First-principles data

* rhombohedral Li2SiTeO6 in R3, #146: r2SCAN+rVV10 mean atomic volume 9.7 Å3/atom
* monoclinic CuPd2Cl6 in C2/m, #12: r2SCAN+rVV10 enthalpy of formation -0.71 eV per atom
* orthorhombic CoBeP in Pnma, #62: r2SCAN meta-GGA enthalpy of formation -0.10 eV per atom
* orthorhombic RbCeAuSe3 in Cmcm, #63: HSE06 hybrid DFT computed smallest valence-to-conduction band separation at the same k-point 1.58 eV
* LuNiSi2 in Cmcm: DFT (PBE) enthalpy of formation -0.78 eV per atom
* CaEu3N2H2 in Cm: r2SCAN meta-GGA total magnetic moment per atom 2.62 μB/atom
* monoclinic CaSiO2(OH)2 in Cc, #9: r2SCAN+rVV10, with faces that PET-OMat relaxed and DFT didn't nanoparticle formation energy at a size of 5 nm, from slabs relaxed only with a machine-learned interatomic potential -2.436 eV per atom
* monoclinic CsCu3Si4O12 in C2/m, #12: r2SCAN meta-GGA enthalpy of formation -2.19 eV per atom
* rhombohedral BaCo2(PO4)2 in R-3, #148: r2SCAN meta-GGA volumetric mass density 4.68 g cm⁻³, energy relative to the most stable decomposition products -24 meV per atom, cohesive energy per atom 5.49 eV per atom
* tetragonal ThNi2P2 in P4/nmm, #129: r2SCAN meta-GGA volumetric mass density 9.04 g cm⁻³, energy relative to the most stable decomposition products 44 meV per atom, cohesive energy per atom 5.48 eV per atom, D(E_F) 0.43 per eV per atom
* tetragonal KAlS2 in I4/mcm, #140: r2SCAN+rVV10 total magnetic moment per atom 0.00 μB/atom
* ZnMn2O3 in Imm2: r2SCAN meta-GGA volumetric mass density 4.95 g cm⁻³, energy relative to the most stable decomposition products 14 meV per atom, cohesive energy per atom 4.54 eV per atom
* hexagonal CrV3CN3 in P-6m2, #187, non-spin-polarized: DFT (PBE) B_0 330 GPa
* tetragonal K4Li2Y3H11 in I4mm, #107: DFT (PBE) total magnetic moment per atom 0.00 μB/atom
* tetragonal ScRhPt2 in P4/mmm, #123: r2SCAN meta-GGA total magnetic moment per atom 0.00 μB/atom
* tetragonal CaCo2P2 in I4/mmm, #139: r2SCAN meta-GGA volumetric mass density 5.20 g cm⁻³, energy relative to the most stable decomposition products -42 meV per atom, cohesive energy per atom 4.52 eV per atom, D(E_F) 0.44 per eV per atom
* CaMnO3 in Pnma: r2SCAN+U maximal altermagnetic spin-splitting energy 0.16 eV, average altermagnetic spin splitting 0.021 eV, energy of the lowest non-altermagnetic order relative to the lowest altermagnetic order 0.5 meV per magnetic atom
* monoclinic CoFe3O6 in C2, #5: r2SCAN+U computed band gap 1.08 eV
* monoclinic PbSn2S13 in Cm, #8: r2SCAN+rVV10 volumetric mass density 3.61 g cm⁻³, energy relative to the most stable decomposition products 104 meV per atom, cohesive energy per atom 3.31 eV per atom
* tetragonal Ag2ZrF8 in I422, #97: r2SCAN meta-GGA site magnetic moment (max.) 0.58 μ_B, μ_0M_s 0.00 T, magnetic energy difference ΔE = E_other − E_FM (lowest-energy other order) -6 meV per magnetic atom
* Mn2MoO6 in P42/mnm: r2SCAN+rVV10 volumetric mass density 5.38 g cm⁻³, cohesive energy per atom 5.46 eV per atom
* tetragonal Pd2PtGa in P4/mbm, #127: r2SCAN meta-GGA elastic shear modulus 58 GPa, elastic modulus (E) 159 GPa
* cubic Cs2LaNpO6 in Fm-3m, #225: r2SCAN, harmonic minimum optical phonon frequency at q = 0 (r2SCAN, imaginary given as negative) 90 cm-1, largest vibrational wavenumber at the Brillouin-zone centre (r2SCAN, LO shift omitted) 732 cm-1, ω_min at cell-doubling q-points (r2SCAN, negative if imaginary) 68 cm-1, most negative vibrational frequency with the r2SCAN meta-GGA (0 if all frequencies are real) 0 cm-1, max. phonon freq. (r2SCAN) 732 cm-1, average phonon frequency (r2SCAN) 238 cm-1
* CuSi2P3 in Imm2: r2SCAN meta-GGA mean atomic volume 17.8 Å3/atom
* tetragonal LiTlO2 in I4_1/amd, #141: r2SCAN meta-GGA volumetric mass density 8.42 g cm⁻³
* rhombohedral U5BP2S2 in R-3m, #166: r2SCAN meta-GGA mean atomic volume 21.7 Å3/atom
* rhombohedral chromium carbodiimide in R-3c, #167, compare: mixture: LDA against the same mixture formation energy with respect to competing phases (LDA) 68 meV per atom
* tetragonal CuHgO2 in I4_1/a, #88: r2SCAN meta-GGA maximal altermagnetic spin-splitting energy 0.29 eV, average altermagnetic spin splitting 0.083 eV, energy of the lowest non-altermagnetic order relative to the lowest altermagnetic order 10.9 meV per magnetic atom
* ScNb2B4 in Immm: r2SCAN meta-GGA B_0 244 GPa
* tetragonal NpCuPO in P4/nmm, #129: r2SCAN meta-GGA total magnetic moment per atom 0.00 μB/atom
* rhombohedral SrCl3 in R-3m, #166: DFT (PBE) site magnetic moment (max.) 0.33 μ_B, μ_0M_s 0.12 T, absolute DOS spin polarization at E_F 99 %, magnetic energy difference ΔE = E_other − E_FM (lowest-energy other order) 0.0 meV per magnetic atom
* tetragonal TaPb2 in I4/mmm, #139: r2SCAN meta-GGA total magnetic moment per atom 0.42 μB/atom